Simulation summary

Compound  Space group  Theory  Result
CaAg₂TlCl₈  P2/m, no. 10  r2SCAN+rVV10  n(Tl 6s) per atom summed over filled states 1.1; barycentre of the filled part of the Tl 6s band referenced to the valence band edge Ev -6.62 eV; n(Tl 6p) per atom summed over filled states 1.3; n(Ag 4d) per atom summed over filled states 9.7; barycentre of the filled part of the Ag 4d band referenced to the valence band edge Ev -2.55 eV; n(Cl 3p) per atom summed over filled states 5.5
EuHgPb  P63mc  r2SCAN  n(Pb 6s) per atom summed over filled states 1.6; mean energy of the filled lead 6s states measured from the Fermi level -9.09 eV; n(Pb 6p) per atom summed over filled states 3.1; mean energy of the filled lead 6p states measured from the Fermi level -2.37 eV